Calculated properties

1. Li3Ni2MoO6 (space group C2/m): r2SCAN+U density 4.98 g/cm3, E_compound − E_competing phases 41 meV per atom
2. KCuMnSe2 (space group Cccm, orthorhombic): DFT (PBE) density 4.56 g/cm3, E_compound − E_competing phases -18 meV per atom, atomisation energy per atom 3.40 eV atom⁻¹
3. NaZn4Sb3 (space group P6_3/mmc, hexagonal): r2SCAN meta-GGA density 5.44 g/cm3, E_compound − E_competing phases 9 meV per atom, atomisation energy per atom 2.01 eV atom⁻¹, total DOS at the Fermi energy 0.04 per eV per atom
4. ordered CsI0.25Br0.75 (space group Pm-3m, cubic): DFT (PBE) density 3.50 g/cm3, E_compound − E_competing phases 11 meV per atom, atomisation energy per atom 2.78 eV atom⁻¹
5. NaBF4 (space group I4_1/a, tetragonal): DFT (PBE) density 2.56 g/cm3, E_compound − E_competing phases 28 meV per atom, atomisation energy per atom 4.92 eV atom⁻¹; vs measured: NaBF4 (orthorhombic, Cmcm): density 2.47 g/cm³ (293 K)
6. K2ReMnH6 (space group Fm-3m, cubic): r2SCAN meta-GGA density 4.64 g/cm3, E_compound − E_competing phases 330 meV per atom, atomisation energy per atom 2.60 eV atom⁻¹
7. C15b CaMgNi4: r2SCAN meta-GGA density 5.93 g/cm3, E_compound − E_competing phases 5 meV per atom, atomisation energy per atom 3.87 eV atom⁻¹, total DOS at the Fermi energy 0.71 per eV per atom
8. ordered K0.5Li0.5OsO3 (space group R3, rhombohedral): r2SCAN meta-GGA density 6.45 g/cm3, E_compound − E_competing phases 72 meV per atom, atomisation energy per atom 5.00 eV atom⁻¹
9. TaW2N3 (space group P4/mmm, tetragonal): r2SCAN meta-GGA density 13.81 g/cm3, atomisation energy per atom 7.02 eV atom⁻¹, total DOS at the Fermi energy 0.218 per eV per atom
10. LiFeH3 (space group Pm-3m, cubic): r2SCAN meta-GGA density 3.33 g/cm3, E_compound − E_competing phases 136 meV per atom, atomisation energy per atom 2.74 eV atom⁻¹
11. CsHIF7 (space group Amm2, orthorhombic): DFT (PBE) density 3.36 g/cm3, E_compound − E_competing phases 43 meV per atom, atomisation energy per atom 3.11 eV atom⁻¹
12. Ni2Al (space group P2/m, monoclinic): r2SCAN meta-GGA density 7.14 g/cm3, E_compound − E_competing phases 1 meV per atom, atomisation energy per atom 4.81 eV atom⁻¹, total DOS at the Fermi energy 0.27 per eV per atom
13. Li2CaGe (space group P63/mmc): r2SCAN meta-GGA density 2.55 g/cm3, atomisation energy per atom 2.64 eV atom⁻¹, total DOS at the Fermi energy 0.26 per eV per atom
14. BaMo(BO3)2 (space group P-1): r2SCAN+U density 4.58 g/cm3, E_compound − E_competing phases 26 meV per atom
15. dolomite-type SrSn(BO3)2: r2SCAN meta-GGA density 4.51 g/cm3, E_compound − E_competing phases -22 meV per atom, atomisation energy per atom 6.07 eV atom⁻¹
16. Pt3Sb2 (space group Ibam): r2SCAN+D4 density 14.41 g/cm3, E_compound − E_competing phases -19 meV per atom, total DOS at the Fermi energy 0.24 per eV per atom